Simulation summary

Crystal  Symmetry  Case  Method  Remark  Result
Ge2Bi2Se5  -  Br substituting for Se (next to 3 Bi) in a sheet, 20% Br  r2SCAN meta-GGA  doubtful  electron work function 4.3 eV
F₆GaY(0 0 1) slab  Fm-3m  8.1 Å thick  HSE06 hybrid DFT  -  E_vac − E_CBM 3.1 eV
HfMg₃Ni₄(1 1 0) slab  P4/mmm  10.9 Å thick  HISS  -  theoretical energy band gap 0.0 eV
AlCaPdSi₂  I-4m2  -  r2SCAN meta-GGA  -  unit cell dimension a 4.081 Å; c-axis lattice parameter 10.53 Å
Pt3Al  P4/mbm  Pb substituting for Al, 1 in 8  MS1  doubtful  energy of substitution 3.3 eV
Cs2KI3  P-3m1  (11-20) surface, 7.9 Å film  r2SCAN+SOC  doubtful: it includes the strain energy of another functional's geometry  surface energy σ 0.2 J/m^2
AsSeY(0 1 0) slab  Pnma  5.8 Å thick  vdW-DF  doubtful: it includes the strain energy of another functional's geometry  surface energy σ 1.2 J/m^2
P₂Pt₂SrY  P-3m1  neutral interstitial boron, 24-atom cell, μi = μi(pure element)  r2SCAN meta-GGA  -  formation enthalpy 1.9 eV
Ni₁₁SiY  C2/m  neutral nickel vacancy (next to 8 Ni and 2 Si), periodic cell with 26 atoms  PBEsol+DMFT  -  maximum dynamically screened moment of a d shell in the paramagnetic state 0.237 μB; largest instantaneous d-shell moment m_inst 1.030 μB
CuNi₂Sn  Fm-3m  -  DFT (PBEsol)  -  D(E) averaged from about 0.4 eV below to about 0.4 eV above EF 0.575 states/eV per atom
Al₃As₂Sb  Pm  neutral arsenic vacancy (site 3 of 4), periodic cell with 48 atoms  DFT (PBEsol)  doubtful  total magnetic moment per cell 0.497 μB; maximum atom-resolved spin moment 0.077 μB
K₃Li₄RbTe₄  I4mm  -  optB88-vdW  doubtful: it includes the strain energy of another functional's geometry  mixing energy relative to RbLiTe and KLiTe in the P4/nmm structure 3.072 meV/atom
MoIr2  -  (001) film, about 11 Å thick ({0001} on the underlying hexagonal axes), with Rh for the outermost Ir  HSE06 hybrid DFT  -  D(E) averaged from about 0.2 eV below to about 0.2 eV above EF 0.727 states/eV per atom
HK₂RbTe  P4/mmm  arsenic on the tellurium site, substituted fraction x = 1/8  PBEsol+SOC  -  total magnetic moment per cell 0.969 μB; maximum atom-resolved spin moment 0.295 μB; maximum on-site orbital magnetic moment (absolute value) 0.114 μB
FeC6Sn2N6  P-3  sheet, 2 layers  HSE06+D3  doubtful: the cell isn't fully relaxed  energy of cleavage 0.2 J/m^2
Ta2VO6  P-31m  (11-20) surface, 7.7 Å film  PBEsol+DMFT  -  maximum dynamically screened moment of a d shell in the paramagnetic state 2.930 μB; largest instantaneous d-shell moment m_inst 3.030 μB
As₆Ga₅In₃P₂  Cm  -  r2SCAN meta-GGA  -  unit cell dimension a 7.069 Å; b 4.082 Å; c-axis lattice parameter 26.93 Å
CuPdTe₄  P2/m  selenium on the tellurium site (next to 1 Cu and 2 Pd), substituted fraction x = 1/32  r2SCAN+SOC  -  D(E) averaged from about 0.4 eV below to about 0.4 eV above EF 0.507 states/eV per atom
CoFe₄Ni₂  Fmm2  -  r2SCAN meta-GGA  -  V/N 11 Å³/atom
HfN₄NbZr₂(1 1 0) slab  P4/mmm  4.5 Å thick  r2SCAN meta-GGA  -  surface energy σ 1.5 J/m^2
FO₄PW  C2/c  -  DFT (PBEsol)  -  D(E) averaged from about 0.4 eV below to about 0.4 eV above EF 0.690 states/eV per atom
Pt₃Si₆Ti  P3m1  neutral silicon vacancy (site 5 of 6), periodic cell with 30 atoms  r2SCAN meta-GGA  -  D(E) averaged from about 0.4 eV below to about 0.4 eV above EF 0.366 states/eV per atom
Cr₅MnRh₆(0 1 0) slab  Cmmm  16.9 Å thick  r2SCAN meta-GGA  not the ground state  net magnetic moment μ 1.2 μB/atom
PdCuZnAl  F-43m  (110) surface, 10.6 Å film  rev-vdW-DF2  -  electron work function 4.9 eV